Simulation summary

orthorhombic SnGe<sub>3</sub>Te<sub>4</sub> (Cmc2<sub>1</sub>) by rev-vdW-DF2 (remark: doubtful: the cell and its end members may not have kept one structure) => enthalpy of mixing ΔH<sub>mix</sub> from the Pnma end members SnTe and GeTe 31.73 meV atom⁻¹